Computed values

formula & case & functional & remark & calculated energy gap (counting any defect levels) [eV] \\
\hline
vacancy-compensated Ga-doped ZrO$_{2}$ (monoclinic, P21/c) with 12.5% Ga on cation sites and 3.12% vacancies on O sites & lattice-matched to the polar phase's (111) plane under 0% biaxial strain, own minimum-energy orientation, cation disorder from a single Zr$_{28}$Ga$_{4}$O$_{62}$ SQS & HSE06 on r2SCAN+rVV10 geometries & not checked against measurements; the monoclinic phase is strongly distorted & 5.27 \\